We ran PBEsol on Cs2UBr6 [Fm-3m] and found that its largest single-site spin moment (m_max) is 2.085 μ_B.

When v_Si[0] (site 1 of 3) in GaRh3La2Si4 [P-4m2, No. 115] (cell size N_atoms = 30) is calculated with HSE06, the density of states within about 0.4 eV of the Fermi energy is 0.420 states/eV per atom.